First-principles data

DFT-LDA gives perovskite SrVO3 (+6.75% [110]/[001] shear strain) an average DOS within approximately ±0.2 eV of the Fermi level of 0.305 states/eV per atom.